DFT results

amorphous HfO2 with 6.7 OH per nm², tetrakis(ethylmethylamido)hafnium adsorbed on a full inhibitor layer of acetic acid (bound by AcOH + OH* → C2H3O2* + H2O; 6.7 per nm²), 1.19 nm² cell by r2SCAN+rVV10 (remark: one patch of a glass that a learned potential made) => d_min(H_molecule–C_inhibitor) 2.52 Å, precursor Hf height above the top non-hydrogen atom of the undisturbed layer 2.5 Å, q_Bader of the adsorbed molecule 0.02 e
amorphous SiO2 with 4.1 OH per nm², MoO2Cl2 adsorbed on a full inhibitor layer of (dimethylamino)dimethyl(octyl)silane (bound by SiMe2(nOct)(NMe2) + H* → SiC10H23* + C2H7N; 2.8 per nm²), less one molecule per cell,, 1.45 nm² cell by ωB97M-V//r2SCAN+rVV10 (remark: not checked against measurements; one patch of a glass that a learned potential made; the reference layer relaxed to a lower form; the slab has a lower form) => energy of molecular adsorption, with negative values meaning bound -0.68 eV
clean Ru(0001) surface, tricarbonyl(trimethylenemethane)ruthenium adsorbed on a full inhibitor layer of (tert-butyl)(dimethylamino)dimethylsilane (bound by SiMe2(tBu)(NMe2) → SiC8H20N* + ½ H2; 1.9 per nm²), less one molecule per cell,, surface cell area 1.57 nm² by rev-vdW-DF2//r2SCAN+rVV10 (remark: not checked against measurements) => energy of molecular adsorption, with negative values meaning bound -2.72 eV
clean TiN(100), reaction SiH3(NSi2H6) → SiH2(NSi2H6)* + H* at a full inhibitor layer of aniline (bound by aniline → C6H6N* + ½ H2; 4.5 per nm²), 1.78 nm² supercell, gas pressure 10 Pa by transition-state theory on optB88-vdW//r2SCAN+rVV10 (remark: not checked against measurements; its electronic state is in doubt; with estimated vibrations) => Arrhenius activation energy at 250 °C, relative to the adsorbed state 1.83 eV, log10(k/s⁻¹) from the adsorbed state at 250 °C -9.1
clean Cu(100) surface, reaction Hf(NMe2)4 → Hf(NMe2)3* + NMe2* (Hf(NMe2)4 = tetrakis(dimethylamido)hafnium) at a full inhibitor layer of butanethiol (bound by BuSH → C4H9S* + ½ H2; 5.9 per nm²), less one molecule per cell,, surface cell area 1.01 nm² by rev-vdW-DF2//r2SCAN+rVV10 (remark: not checked against measurements; a surface atom is drawn up, over an unknown barrier; from a constrained structure, not a true saddle; its electronic state is in doubt; the reference layer relaxed to a lower form) => ETS relative to the separated reactants 3.56 eV, activation energy Ea referenced to the adsorbed state 4.18 eV
bare W(110), reaction HfI4 → HfI3* + I* at a full inhibitor layer of butanethiol (bound by BuSH → C4H9S* + ½ H2; 6.1 per nm²), 1.48 nm² cell by optB88-vdW//r2SCAN+rVV10 (remark: not checked against measurements; from a constrained structure, not a true saddle; the inhibitors move aside, over an unknown barrier) => ETS relative to the separated reactants 4.36 eV, activation energy Ea referenced to the adsorbed state 4.94 eV, change in transition-state energy due to the inhibitor (inhibited − uninhibited, most favorable site on each) 8.83 eV